First-principles data

crystal  case  theory  remark  E$_B$(F 1s) (adsorbate-free surface E$_{vac}$ = 0, calibrated to one experimental line) [eV]
amorphous HfO2 with 6.7 F per nm²  F atom (bonded to Hf of the surface) of reacted XeF2 (split into Xe (with no bond to the surface) and 2 × F (on Hf)), coverage 0.84 per nm²  PBEsol ΔSCF on r²SCAN+rVV10 geometries  its lab check passed, but had no case like this; one small patch, and a learned potential made the glass; the surface is metastable, as it has a lower form; other products may be lower  689.34